compound	system	method	pre-recoil H–Ge bond distance between the kicked species and the surface [Å]	Bader charge on the kicked H atom before the kick [e]
dimerized Si0.5Ge0.5(100) (2×1) precovered with one H per dimer atom and loaded with an additional 1.6 HCl per nm²	recoil ejection of H from the surface, H recoil perpendicular to and away from the surface, site 0.49 Å below the outermost atom, 1 H–Ge surface bond, cell area 1.22 nm², 0 K	r2SCAN	1.54	-0.26